Computed values

Al2GaN3 in P3m1, trigonal, (0001) plane strained biaxially by +1%; GGA-PBE; strain normal to the (0001) plane: -0.363 %
Ga2SiTe in P3m1, trigonal, (0001) plane strained biaxially by -1%; PBE+D3(BJ); strain normal to the (0001) plane: 0.339 %